Computed values

When the TaRuRhGe (100) surface [I-4m2] (4.0 Å thick film) is calculated with HSE12s+SOC, the D(E) averaged from about 0.2 eV below to about 0.2 eV above EF is 0.484 states/eV per atom.